{"formula": "MgIrZn2", "sg": "I-4m2", "xc": "LDA", "V/N [Å³/atom]": 13.8}